DFT results

Q: What does TPSS give for a neutral missing Ag atom in hexagonal Ca-Pd-Ag compound Ca2Pd3Ag (space group #194) (supercell size: 36 atoms)?
A: The mean density of states in a window of roughly ±0.4 eV centred on E_F is 0.412 states/eV per atom.

Task: estimate the r²SCAN+D3(BJ) result for an isolated sheet of rhombohedral As (3-layer) (remark: doubtful).
Answer: out-of-plane distance between the outermost atoms 9.149 Å